Computed values

r2SCAN+rVV10 predicts that a C atom (in a molecule with no bond to the surface; bonded to 3 H and C; one of 2 alike) of intact adsorbed acetylacetone (enol) on a-SiO2 (4.1 OH/nm²) (adsorbed at a surface density of 0.69 × 10¹⁴ per cm²) (remark: one small patch, and a learned potential made the glass; the surface is metastable, as it has a lower form) has a length of the C–H bond of 1.09 Å, a d(C–C) of 1.49 Å and a z − z(top heavy atom of the adsorbate-free surface) of 0.3 Å.